Calculated properties

Within DFT-PBEsol, a substrate-free layer, 0.68 nm thick, parallel to the (111) plane of cubic Pt (space group Fm3̄m, no. 225) (3 layers of atoms, upper face decorated with ordered chlorine adatoms at an areal density of 7.5 nm⁻²) is found to have a relaxed interlayer spacing d_1,2 (layers numbered from the top) of 2.299 Å and a relaxed interlayer spacing d_2,3 (layers numbered from the top) of 2.297 Å.
Within DFT (r2SCAN), a free-standing 1.75 nm thick (0001) film of TaSi2 (space group P6222) (8 atomic layers) is found to have a relaxed interlayer spacing d_1,2 (layers numbered from the top) of 2.210 Å, a relaxed interlayer spacing d_2,3 (layers numbered from the top) of 2.192 Å and a relaxed interlayer spacing d_3,4 (layers numbered from the top) of 2.189 Å.
A free-standing 1.84 nm thick (100) film of NbP (space group I41md) (11 atomic layers) was studied in DFT (r2SCAN) (remark: magnetic here, unlike the bulk, perhaps spuriously), where its relaxed interlayer spacing d_1,2 (layers numbered from the top) equals 1.574 Å, its relaxed interlayer spacing d_2,3 (layers numbered from the top) equals 1.704 Å and its relaxed interlayer spacing d_3,4 (layers numbered from the top) equals 1.668 Å.
A free-standing 0.79 nm thick (100) film of PtAl2 (space group Fm-3m) (5 atomic layers, both faces Al-terminated) was studied in DFT (r2SCAN), where its relaxed interlayer spacing d_1,2 (layers numbered from the top) equals 1.316 Å, its relaxed interlayer spacing d_2,3 (layers numbered from the top) equals 1.540 Å and its relaxed interlayer spacing d_3,4 (layers numbered from the top) equals 1.540 Å.